Simulation summary

* NaCNS (010) surface (space group Pnma, #62), 10.0 Å film: r²SCAN+D3(BJ) ionization energy 5.94 eV
* WNbTaSi6 (110) surface (space group Fmm2, #42), 8.0 Å film: r²SCAN work function 4.80 eV
* Rh3Ru (space group Pm-3m, #221), neutral Rh vacancy, 32-atom cell: r²SCAN mean outward shift of the defect site's first shell of neighbours -0.020 Å, largest shift of a host atom 0.023 Å
* Ti2Rh5Si (space group Pbam): SCAN density of states within about 0.4 eV of the Fermi level 0.378 states/eV per atom
* tetragonal SrTiO3 (space group I4/mcm), Nb substituting for Ti, 1 in 8: r²SCAN lattice constant a 5.548 Å, lattice constant c 7.879 Å, mean distance from the doped site to its 6 nearest neighbours 1.976 Å, change in volume per atom 1.233 %
* SrPtCuAs2 (space group P4/nmm), neutral Cu interstitial, 30-atom cell: HSE06 density of states within about 0.4 eV of the Fermi level 0.214 states/eV per atom
* Al2Ru3TaTi4 (110) surface (space group P4mm, #99), 4.3 Å film: PBEsol surface energy 2.17 J/m2
* PdIrLa2 (110) surface (space group P4/mmm, #123), 7.6 Å film: HSE06 (remark: doubtful: it includes the strain energy of another functional's geometry) surface energy 0.87 J/m2
* VSn (space group I4/mmm), (001) surface, 14.8 Å film: r²SCAN mean distance to the nearest neighbour 2.689 Å, distance between the film's outermost nuclei 12.05 Å, shortest distance between two atoms 2.543 Å
* Al4Pd2LaSi (space group P4/nmm, #129), Sn replacing Si, 1 in 4: r²SCAN substitution energy 0.45 eV
* hexagonal SnNi3 (10-10) surface, 13.6 Å film: WC (remark: doubtful: it includes the strain energy of another functional's geometry) surface energy 1.72 J/m2
* Yb2OS2 (010) surface (space group P21/c, #14), 13.4 Å film: GAM (remark: 4f levels left out) ionization energy 5.83 eV
* Au5SiSb (space group P4/mmm, #123): LDA density of states within about 0.4 eV of the Fermi level 0.285 states/eV per atom
* La7Ir3 (space group P63mc), neutral Ir interstitial, 40-atom cell: r²SCAN density of states within about 0.4 eV of the Fermi level 0.968 states/eV per atom
* Ni2Y2Se (space group R-3m, #166): PET-OMat-S (machine-learned potential) elastic constant C44 35.62 GPa, Poisson's ratio (Hill average) 0.337, longitudinal speed of sound in a polycrystal 4.425 km/s, transverse speed of sound in a polycrystal 2.196 km/s, elastic Debye temperature 268.3 K
* Cu3Ni (100) surface (space group I4/mmm, #139), 3.6 Å film: HSE06 work function 4.71 eV
* MoTiSe4 (space group Cm, #8), 2D slab, 4 layers: rVV10 cleavage energy 0.51 J/m2
* Sb4STe5, 2D slab: PBEsol electron affinity 4.34 eV
* CoRb2F4 (space group I4/mmm, #139): MS0 calculated band gap 0.00 eV
* Be3Hg2Se3Te2 (space group Cm, #8): r²SCAN lattice constant a 13.43 Å, lattice constant b 4.007 Å, lattice constant c 10.02 Å, density 6.445 g/cm³, mean distance to the nearest neighbour 2.374 Å, β of the conventional cell 118.4 °
* VTa2C2 (11-20) surface (space group R-3m, #166), 4.6 Å film: HSE06 calculated band gap 0.00 eV
* Cr5V (100) surface (space group Cmmm, #65), 12.0 Å film: HSE06 work function 4.87 eV
* rock-salt SrPo: r²SCAN longitudinal speed of sound in a polycrystal 3.066 km/s, transverse speed of sound in a polycrystal 1.798 km/s, elastic Debye temperature 173.1 K
* IrGeSe (space group P21): PBEsol volume 17.7 Å³/atom
* Pd3IrSc4 (space group P4/mmm, #123): r²SCAN+rVV10+SOC density of states within about 0.4 eV of the Fermi level 0.587 states/eV per atom
* PdPt5 (space group P4/mmm, #123), Fe replacing Pd, 1 in 4: PET-OMat-S (machine-learned potential) substitution energy -0.66 eV
* CrMoTa4 (110) surface (space group P4/mmm, #123), 11.2 Å film: vdW-DF3-opt1 density of states within about 0.2 eV of the Fermi level 0.956 states/eV per atom
* Zr2HfN (space group R-3m, #166): PBEsol bulk modulus 141 GPa
* Fr2GeP2 (space group Ibam), Nb substituting for Ge, 10% Nb: HSEsol (remark: doubtful: the cell isn't fully relaxed) calculated widest gap near the Fermi level 0.953 eV, calculated gap between filled and empty levels 0.953 eV, net spin moment of the cell 1 μB, largest spin moment on one atom 0.530 μB
* CuAl2 (010) surface (space group P21/m, #11), 8.4 Å film: BEEF-vdW work function 4.44 eV
* Al12WNb2Ti (space group Cmm2, #35), neutral Nb vacancy (site 1 of 2), 48-atom cell: r²SCAN mean outward shift of the defect site's first shell of neighbours -0.033 Å, largest shift of a host atom 0.131 Å
* In2GaTe3 (space group C2/m): r²SCAN volume 28.7 Å³/atom